Calculated properties

PBEsol gives Si: silicon with 1 In and 2 Si added, in charge state +2, structure a4517e an energy relative to the initial configuration of -0.90 eV.

DFT-r2SCAN predicts that HfO2: monoclinic HfO2 with 2 C and 1 N added, and 1 O removed, in charge state +1, structure 098eb8 has an energy relative to the initial configuration of -2.43 eV.